Calculations on ordered Rb0.5K0.5PbCl3 (Amm2) with r2SCAN shifted to the HSE06 gap+SOC yield a theoretical onset energy in excess of the band gap Eg of 0.09 eV, a direct absorption onset at α = 10 μm⁻¹ of 3.45 eV, an absorption coefficient at 589 nm from direct transitions of 0.00 per μm and a photovoltaic efficiency limit of a 0.5 μm film from direct optical transitions of 15.1 %. With r2SCAN+rVV10 shifted to the HSE06 gap, we obtain for Na2SrOsCl8 (P2/m) a theoretical onset energy in excess of the band gap Eg of 0.07 eV, a direct absorption onset at α = 10 μm⁻¹ of 2.74 eV, an absorption coefficient at 589 nm from direct transitions of 0.00 per μm and a photovoltaic efficiency limit of a 0.5 μm film from direct optical transitions of 10.3 %. With r2SCAN shifted to the HSE06 gap, we obtain for Ba6W2ON6 (R-3) a theoretical onset energy in excess of the band gap Eg of 0.22 eV, a direct absorption onset at α = 10 μm⁻¹ of 1.89 eV, an absorption coefficient at 589 nm from direct transitions of 8.7 per μm and a photovoltaic efficiency limit of a 0.5 μm film from direct optical transitions of 19.4 %. Calculations on Bi2TeSeI2 (Pm) with r2SCAN+rVV10 shifted to the HSE06 gap yield a theoretical onset energy in excess of the band gap Eg of 0.31 eV, a direct absorption onset at α = 10 μm⁻¹ of 2.54 eV, an absorption coefficient at 589 nm from direct transitions of 0.89 per μm and a photovoltaic efficiency limit of a 0.5 μm film from direct optical transitions of 17.5 %. Calculations on Sr8AuSb5 (I-4) with r2SCAN+rVV10 shifted to the HSE06 gap yield a theoretical onset energy in excess of the band gap Eg of 0.17 eV, a direct absorption onset at α = 10 μm⁻¹ of 1.50 eV, an absorption coefficient at 589 nm from direct transitions of 23 per μm and a photovoltaic efficiency limit of a 0.5 μm film from direct optical transitions of 28.3 %. With r2SCAN+rVV10 shifted to the HSE06 gap, we obtain for SrErCuTe3 (Cmcm) (remark: 4f levels left out) a theoretical onset energy in excess of the band gap Eg of 0.69 eV, a direct absorption onset at α = 10 μm⁻¹ of 2.95 eV, an absorption coefficient at 589 nm from direct transitions of 2.0 per μm and a photovoltaic efficiency limit of a 0.5 μm film from direct optical transitions of 17.0 %. With r2SCAN+rVV10 shifted to the HSE06 gap, we obtain for Na2Ag2ThTe4 (C2/m) a theoretical onset energy in excess of the band gap Eg of 0.75 eV, a direct absorption onset at α = 10 μm⁻¹ of 2.62 eV, an absorption coefficient at 589 nm from direct transitions of 4.4 per μm and a photovoltaic efficiency limit of a 0.5 μm film from direct optical transitions of 14.2 %. Calculations on BaCuFeAmO5 (P4mm) with r2SCAN+U shifted to the HSE06 gap yield a theoretical onset energy in excess of the band gap Eg of 0.20 eV, a direct absorption onset at α = 10 μm⁻¹ of 2.24 eV, an absorption coefficient at 589 nm from direct transitions of 3.8 per μm and a photovoltaic efficiency limit of a 0.5 μm film from direct optical transitions of 18.6 %.